Task: estimate the r2SCAN result for triclinic Fe13Sn2(023) surface (space group P-1, triclinic).
Answer: workfunction 4.58 eV

Q: What does r2SCAN+rVV10 give for Cu2MgSnS4 (space group I-4)?
A: The incompressibility is 74 GPa.

Task: estimate the r2SCAN result for orthorhombic Tb3ThN4 (space group Cmmm, orthorhombic).
Answer: density 10.20 g cm⁻³, ΔE vs. competing phases 9 meV per atom and DOS at EF 0.17 per eV per atom

Q: What does r2SCAN, for the best-conducting or the mean polarisation give for La4Cu2O (space group I4/mmm) (remark: above a zero of ε1 at 1.47 eV that is too damped to count)?
A: The energy of the first plasmon for the polarisation of highest conductivity or averaged over polarisations is 8.03 eV.